InGaZnO₄ (amorphous, quench rate = 3 K/ps), O atom (bonded to 1 In, 1 Ga and 2 Zn; 3.40 Å from the defect) at interstitial H (charge -1; as a hydroxyl; nearest metals In at 2.5 Å, In at 2.5 Å, In at 2.7 Å, Zn at 2.8 Å and Zn at 2.8 Å) | LAK on r2SCAN geometries (remark: such values missed their lab check; a learned potential made the glass; it may ionize in a larger cell; metals trap two of the electrons, and in HSE06 such forms are almost never as stable as charge +1; includes a lasting rearrangement of the glass) | ¹⁷O QCC (C_Q): 3.43 MHz
low-cristobalite SiO₂(101) surface with 4.9 F per 100 Å², etch step (*O)3SiF + CF2(g) → (*O)2SiF-CF2-*O (CF2 inserting into the Si-O back bond), 1.63 nm² supercell | transition-state theory on HSE06-D3(BJ)//r2SCAN+rVV10 (remark: r2SCAN+rVV10 missed its lab check on barriers) | log10 reaction rate (s⁻¹ per free site, from gas, 1 Torr, 25 °C): -7.0 | log10 reaction rate (s⁻¹ per free site, from gas, 1 Torr, 250 °C): -3.6 | log10 reaction rate (s⁻¹ per free site, from gas, 1 Torr, 600 °C): -1.6 | log₁₀[k(25 °C)/s⁻¹] for reaction from the adsorbed complex: 0.3 | log₁₀[k(250 °C)/s⁻¹] for reaction from the adsorbed complex: 4.6